First-principles data

CuAgCo₆ (space group #12), Fe incorporated on the Co sublattice (next to 2 Ag, 8 Co and 2 Cu), 1 in 24 | r²SCAN (remark: doubtful: it includes the strain energy of another functional's geometry) | substitution energy: -0.16 eV
NiTiGe half-Heusler | r²SCAN | calculated smallest direct gap: 1.651 eV
SnCd₂SiP₄ (space group #82), (100) slab, 8.6 Å film | MS1 | electron affinity: 4.01 eV
Pb₇S₅Se₂ (space group #12), Bi incorporated on the Pb sublattice (site 1 of 4), 1 in 21 | SG4 | calculated widest gap near the Fermi level: 0.210 eV | calculated gap between filled and empty levels: 0.000 eV
ordered NbAs₀.₅P₀.₅ (space group #8), neutral P vacancy defect (site 2 of 2), 24-atom cell | r²SCAN | mean outward shift of the defect site's first shell of neighbours: 0.043 Å | largest shift of a host atom: 0.070 Å
Al₆Fe (space group #63), Mn incorporated on the Fe sublattice, 1 in 4 | r²SCAN | density of states within about 0.4 eV of the Fermi level: 0.294 states/eV per atom
Ga6AlBAs8 (space group Pm), neutral B-on-As antisite (site 7 of 8), 32-atom cell, from the pure elements | r²SCAN (remark: doubtful) | formation energy: 2.89 eV
Al₂Zn₃Si₃N₈ (space group #6), O incorporated on the N sublattice (site 6 of 8), 1 in 16 | r²SCAN | substitution energy: -0.90 eV